Calculated properties

Compound  System  Functional  Remark  Initial-state Bader charge of O (no core hole) [e]  QTAIM charge of O in the presence of the core hole, including the hole's charge [e]
(101) face of alpha-cristobalite SiO2 carrying 4.9 hydroxyls per square nanometre as single silanols  surface O atom (bonded to H and Si, and to Mo of the adsorbate; 0.3 Å below the adsorbate-free surface's top heavy atom) beside the adsorbed product of the step O-MoOCl3* + H → O-MoOCl2* + HCl (earlier: MoOCl4 binds at O-H and loses Cl as HCl), coverage 0.61 per nm²  r2SCAN on r2SCAN+rVV10 geometries  the product may have lower forms  -1.46  -0.90